First-principles data

Q: What does RPBE on r2SCAN+rVV10 geometries give for a tetragonal KNbO3(001) film (space group P4mm) between two short-circuited SrO-terminated SrRuO3(001) electrodes (17 cation planes thick, ending in NbO2, cubic perovskite SrRuO3 strained to fit the film, abrupt single-domain model) (remark: the same calculation in r2SCAN+rVV10 missed its lab check; carriers spilled into the film in r2SCAN+rVV10, so barriers and fields reflect a pinned band edge, not the interface; includes any change in the interface's bonding)?
A: The change in electron Schottky barrier height on polarization reversal (P away from minus toward the electrode) is 0.55 eV.

Q: What does r2SCAN+rVV10 give for a tetragonal PbZr0.5Ti0.5O3(001) film (space group P4mm) between two short-circuited SrO-terminated SrIrO3(001) electrodes (17 cation planes thick, ending in (Zr,Ti)O2, ordered alloy, cubic perovskite SrIrO3 strained to fit the film, abrupt single-domain model) (remark: this method missed its lab check; sensitive to spin; a band edge is near the Fermi level in r2SCAN+rVV10, so carriers may spill into the film; includes any change in the interface's bonding)?
A: The change in electron Schottky barrier height on polarization reversal (P away from minus toward the electrode) is 2.17 eV, the switching-induced shift of the electron injection barrier, extrapolated to a thick film (P away from minus toward the electrode) is 2.90 eV and the effective charge-screening length l_eff is 0.152 Å.

Q: What does PBEsol on r2SCAN+rVV10 geometries give for a shorted capacitor of wurtzite AlN (0001) between Ni-ended NiSi2(001) electrodes (8 cation planes thick, fluorite-type NiSi2 strained to fit the film, abrupt single-domain model) (remark: the same calculation in r2SCAN+rVV10 missed its lab check; an electrode reconstructed; includes any change in the interface's bonding)?
A: The change in electron Schottky barrier height on polarization reversal (P away from minus toward the electrode) is 0.68 eV.

Q: What does RPBE on r2SCAN+rVV10 geometries give for a shorted metal-ferroelectric-metal structure of Pca2_1 ZrO2(001) with Ta-terminated TaC(111) as top and bottom electrodes (8 cation planes thick, rock-salt TaC strained to fit the film, abrupt single-domain model, polarization counted from cubic fluorite) (remark: the same calculation in r2SCAN+rVV10 missed its lab check; includes any change in the interface's bonding)?
A: The change in electron Schottky barrier height on polarization reversal (P away from minus toward the electrode) is -0.56 eV.

Q: What does LDA on r2SCAN+rVV10 geometries give for a shorted metal-ferroelectric-metal structure of Pca2_1 Hf0.5Zr0.5O2(001) with Ta-terminated TaC(111) as top and bottom electrodes (8 cation planes thick, ordered alloy, rock-salt TaC strained to fit the film, abrupt single-domain model, polarization counted from cubic fluorite) (remark: the same calculation in r2SCAN+rVV10 missed its lab check; includes any change in the interface's bonding)?
A: The change in electron Schottky barrier height on polarization reversal (P away from minus toward the electrode) is -0.53 eV.

Q: What does LDA on r2SCAN+rVV10 geometries give for a tetragonal BaTiO3(001) film (space group P4mm) between two short-circuited RuO2-terminated SrRuO3(001) electrodes (17 cation planes thick, ending in BaO, cubic perovskite SrRuO3 strained to fit the film, abrupt single-domain model, with Pb in place of all the outermost cations at its top interface, at the bottom electrode) (remark: the same calculation in r2SCAN+rVV10 missed its lab check; sensitive to spin; a band edge may be pinned at the Fermi level; a band edge is near the Fermi level in r2SCAN+rVV10, so carriers may spill into the film; includes any change in the interface's bonding)?
A: The change in electron Schottky barrier height on polarization reversal (P away from minus toward the electrode) is 0.75 eV.

Task: estimate the r2SCAN+rVV10 result for a shorted metal-ferroelectric-metal structure of Pca2_1 HfO2(001) with Ti-terminated TiN(111) as top and bottom electrodes (8 cation planes thick, rock-salt TiN strained to fit the film, abrupt single-domain model, polarization counted from cubic fluorite) (remark: this method missed its lab check; includes any change in the interface's bonding).
Answer: change in electron Schottky barrier height on polarization reversal (P away from minus toward the electrode) 0.01 eV, switching-induced shift of the electron injection barrier, extrapolated to a thick film (P away from minus toward the electrode) 0.01 eV and effective charge-screening length l_eff 0.000 Å

Q: What does PBEsol with a finer k-mesh on r2SCAN+rVV10 geometries give for the short-circuited Rh/o-Hf0.5Zr0.5O2/Rh heterostructure (polar Pca2_1 phase, all layers (111)-oriented) (8 cation planes thick, ordered alloy, fcc Rh strained to fit the film, abrupt single-domain model, polarization counted from cubic fluorite) (remark: the same calculation in r2SCAN+rVV10 missed its lab check; includes any change in the interface's bonding)?
A: The change in electron Schottky barrier height on polarization reversal (P away from minus toward the electrode) is -0.10 eV.

Task: estimate the PBEsol with a finer k-mesh on r2SCAN+rVV10 geometries result for (0001)-oriented wurtzite Al0.67Sc0.33N between shorted (111)-oriented platinum electrodes (8 cation planes thick, ordered alloy with zigzag chains of the rarer cation, fcc Pt strained to fit the film, abrupt single-domain model, with 1/3 N removed and 1/3 O added for each outermost cation at its top interface, at the bottom electrode) (remark: the same calculation in r2SCAN+rVV10 missed its lab check; includes any change in the interface's bonding).
Answer: change in electron Schottky barrier height on polarization reversal (P away from minus toward the electrode) -0.39 eV

Q: What does LDA on r2SCAN+rVV10 geometries give for the Pt(001)/P4mm-PbTiO3(001)/Pt(001) junction in short circuit (16 cation planes thick, ending in TiO2 below and PbO above, fcc Pt strained to fit the film, abrupt single-domain model, at the top electrode) (remark: the same calculation in r2SCAN+rVV10 missed its lab check; a band edge is near the Fermi level in r2SCAN+rVV10, so carriers may spill into the film; includes any change in the interface's bonding)?
A: The change in electron Schottky barrier height on polarization reversal (P away from minus toward the electrode) is 0.25 eV.

Task: estimate the r2SCAN+rVV10 result for a shorted capacitor of tetragonal (P4mm) PbZr0.5Ti0.5O3 (001) between Pt(001) electrodes (17 cation planes thick, ending in PbO, ordered alloy, fcc Pt strained to fit the film, abrupt single-domain model) (remark: this method missed its lab check; includes any change in the interface's bonding).
Answer: change in electron Schottky barrier height on polarization reversal (P away from minus toward the electrode) 0.47 eV, switching-induced shift of the electron injection barrier, extrapolated to a thick film (P away from minus toward the electrode) 0.49 eV and effective charge-screening length l_eff 0.025 Å

Task: estimate the RPBE on r2SCAN+rVV10 geometries result for the Ag(001)/P4mm-PbZr0.5Ti0.5O3(001)/Ag(001) junction in short circuit (17 cation planes thick, ending in (Zr,Ti)O2, ordered alloy, fcc Ag strained to fit the film, abrupt single-domain model) (remark: the same calculation in r2SCAN+rVV10 missed its lab check; sensitive to the k-mesh; a band edge is near the Fermi level in r2SCAN+rVV10, so carriers may spill into the film; includes any change in the interface's bonding).
Answer: change in electron Schottky barrier height on polarization reversal (P away from minus toward the electrode) 1.53 eV

Q: What does r2SCAN+rVV10 give for a wurtzite-type Al0.67Sc0.33N(0001) capacitor with Ta-terminated TaN(111) electrodes at zero bias (8 cation planes thick, ordered alloy with zigzag chains of the rarer cation, rock-salt TaN strained to fit the film, abrupt single-domain model) (remark: this method missed its lab check; the electrode is strained by up to 5.4%; a band edge is near the Fermi level in r2SCAN+rVV10, so carriers may spill into the film; includes any change in the interface's bonding)?
A: The change in electron Schottky barrier height on polarization reversal (P away from minus toward the electrode) is 0.73 eV, the switching-induced shift of the electron injection barrier, extrapolated to a thick film (P away from minus toward the electrode) is 0.78 eV and the effective charge-screening length l_eff is 0.033 Å.

Task: estimate the TASK on r2SCAN+rVV10 geometries result for a shorted metal-ferroelectric-metal structure of Pca2_1 HfO2(001) with Ta-terminated TaC(111) as top and bottom electrodes (8 cation planes thick, rock-salt TaC strained to fit the film, abrupt single-domain model, polarization counted from cubic fluorite) (remark: the same calculation in r2SCAN+rVV10 missed its lab check; includes any change in the interface's bonding).
Answer: change in electron Schottky barrier height on polarization reversal (P away from minus toward the electrode) -0.65 eV

Q: What does RPBE on r2SCAN+rVV10 geometries give for a wurtzite-type Al0.67Sc0.33N(0001) capacitor with Ti-terminated TiN(111) electrodes at zero bias (12 cation planes thick, ordered alloy with zigzag chains of the rarer cation, rock-salt TiN strained to fit the film, abrupt single-domain model) (remark: the same calculation in r2SCAN+rVV10 missed its lab check; the electrode is strained by up to 5.6%; includes any change in the interface's bonding)?
A: The change in electron Schottky barrier height on polarization reversal (P away from minus toward the electrode) is -0.99 eV.

Task: estimate the PBEsol with a finer k-mesh on r2SCAN+rVV10 geometries result for wurtzite Al0.75Sc0.25N(0001) sandwiched between short-circuited Zr-terminated ZrB2(0001) electrodes (8 cation planes thick, ordered alloy with zigzag chains of the rarer cation, AlB2-type ZrB2 strained to fit the film, abrupt single-domain model) (remark: the same calculation in r2SCAN+rVV10 missed its lab check; carriers spilled into the film in r2SCAN+rVV10, so barriers and fields reflect a pinned band edge, not the interface; includes any change in the interface's bonding).
Answer: change in electron Schottky barrier height on polarization reversal (P away from minus toward the electrode) -1.71 eV

Q: What does PBEsol with a finer k-mesh on r2SCAN+rVV10 geometries give for a short-circuited Rh(111)/ZrO2(001)/Rh(111) capacitor with a polar Pca2_1 film (8 cation planes thick, fcc Rh strained to fit the film, abrupt single-domain model, polarization counted from cubic fluorite) (remark: the same calculation in r2SCAN+rVV10 missed its lab check; includes any change in the interface's bonding)?
A: The change in electron Schottky barrier height on polarization reversal (P away from minus toward the electrode) is -0.34 eV.

Q: What does PBEsol on r2SCAN+rVV10 geometries give for a shorted capacitor of polar (Pca21) Hf0.5Zr0.5O2 (001) between Hf(0001) electrodes (8 cation planes thick, ordered alloy, hcp Hf strained to fit the film, abrupt single-domain model, polarization counted from cubic fluorite) (remark: the same calculation in r2SCAN+rVV10 missed its lab check; the electrode is strained by up to 5.1%; includes any change in the interface's bonding)?
A: The change in electron Schottky barrier height on polarization reversal (P away from minus toward the electrode) is -0.37 eV.

Q: What does LDA on r2SCAN+rVV10 geometries give for a short-circuited W(110)/Hf0.5Zr0.5O2(001)/W(110) capacitor with a polar Pca2_1 film (8 cation planes thick, ordered alloy, bcc W strained to fit the film, abrupt single-domain model, polarization counted from cubic fluorite) (remark: the same calculation in r2SCAN+rVV10 missed its lab check; includes any change in the interface's bonding)?
A: The change in electron Schottky barrier height on polarization reversal (P away from minus toward the electrode) is -0.23 eV.

Q: What does PBEsol with a finer k-mesh on r2SCAN+rVV10 geometries give for a polar o-phase (Pca21) Hf0.5Zr0.5O2 (001) layer between two grounded Si-terminated MoSi2 (001) contacts (8 cation planes thick, ordered alloy, tetragonal MoSi2 strained to fit the film, abrupt single-domain model, polarization counted from cubic fluorite) (remark: the same calculation in r2SCAN+rVV10 missed its lab check; includes any change in the interface's bonding)?
A: The change in electron Schottky barrier height on polarization reversal (P away from minus toward the electrode) is -0.64 eV.

Q: What does TASK on r2SCAN+rVV10 geometries give for a wurtzite-type AlN(0001) capacitor with Ti-terminated TiN(111) electrodes at zero bias (16 cation planes thick, rock-salt TiN strained to fit the film, abrupt single-domain model) (remark: the same calculation in r2SCAN+rVV10 missed its lab check; sensitive to spin; includes any change in the interface's bonding)?
A: The change in electron Schottky barrier height on polarization reversal (P away from minus toward the electrode) is -0.54 eV.

Task: estimate the PBEsol with a finer k-mesh on r2SCAN+rVV10 geometries result for a short-circuited capacitor of tetragonal P4mm PbTiO3(001) with Co-terminated CoAl(001) electrodes (17 cation planes thick, ending in PbO, CsCl-type CoAl strained to fit the film, abrupt single-domain model) (remark: the same calculation in r2SCAN+rVV10 missed its lab check; sensitive to spin; carriers spilled into the film in r2SCAN+rVV10, so barriers and fields reflect a pinned band edge, not the interface; includes any change in the interface's bonding).
Answer: change in electron Schottky barrier height on polarization reversal (P away from minus toward the electrode) 0.66 eV

Task: estimate the PBEsol with a finer k-mesh on r2SCAN+rVV10 geometries result for the Ag(001)/P4mm-KNbO3(001)/Ag(001) junction in short circuit (17 cation planes thick, ending in KO, fcc Ag strained to fit the film, abrupt single-domain model) (remark: the same calculation in r2SCAN+rVV10 missed its lab check; sensitive to the k-mesh; carriers spilled into the film in r2SCAN+rVV10, so barriers and fields reflect a pinned band edge, not the interface; includes any change in the interface's bonding).
Answer: change in electron Schottky barrier height on polarization reversal (P away from minus toward the electrode) 0.71 eV

Task: estimate the PBEsol on r2SCAN+rVV10 geometries result for a wurtzite-phase AlN(0001) film with top and bottom NbN(110) electrodes shorted together (8 cation planes thick, rock-salt NbN strained to fit the film, abrupt single-domain model) (remark: the same calculation in r2SCAN+rVV10 missed its lab check; includes any change in the interface's bonding).
Answer: change in electron Schottky barrier height on polarization reversal (P away from minus toward the electrode) 0.65 eV